Calculated properties

compound, system, functional, remark, bond length Cl-P [Å], height above the adsorbate-free surface's top heavy atom [Å]
clean C54 TiSi2(001) surface, "Cl atom (bonded to P; one of 3 alike) of intact adsorbed PCl3, adsorbed at an areal density of 0.64/nm²", r2SCAN+rVV10, "the thin slab distorts; the surface is metastable, as it has a lower form; at best metastable, as a reacted form is lower", 2.08, 3.4